Simulation summary

r²SCAN predicts that BaMnSbSe4 in C2 has a calculated Eg^dir of 1.29 eV. r²SCAN+U gives monoclinic Re3FeMn3F21 in No. 9 a bulk modulus B0 of 22 GPa. r²SCAN gives tetragonal Al4AuPt4Rh2Y in No. 139 a formation energy per atom of -1.1 eV atom⁻¹. r²SCAN gives tetragonal GaCuO in No. 129 a calculated band gap Eg of 0.0 eV. HSE06 with spin-orbit coupling predicts that trigonal SnNaTe in No. 164 has a calculated band gap Eg of 0.2 eV. r²SCAN+rVV10 gives trigonal BiAgTeSe in No. 156 a magnetic moment per atom of 0.0 Bohr magnetons per atom. the RPA on the spins' coupling (on r²SCAN+U's orbitals) gives monoclinic Fe2O2(OH)2·H2O in No. 4 an energy of antiparallel relative to parallel spins in the random phase approximation of -155 meV per magnetic atom. r²SCAN+rVV10 gives orthorhombic Bi2RhCo in No. 25 a formation energy per atom of 0.2 eV atom⁻¹.